Task: estimate the PBEsol ΔSCF on r2SCAN+rVV10 geometries result for a surface Sn atom (bonded to 5 O, and to N of the adsorbate; 1.9 Å below the adsorbate-free surface's top heavy atom) beside the adsorbed product of the step OH* + N2H4 → NHNH2* + H2O on hydroxylated rutile SnO2(110) with terminal OH groups at 4.7 per nm² and bridging OH groups at 4.7 per nm² (coverage = 0.78/nm2) (remark: its lab check passed, but had no case like this; the product may have lower forms).
Answer: Sn 3d5/2 binding energy shift relative to the substrate peak -0.03 eV